r²SCAN predicts that interstitial Pd in InAl3P4 [P-43m] (an ordered alloy) has a nearest-neighbour Pd–P distance, charge state +1 of 2.39 angstrom.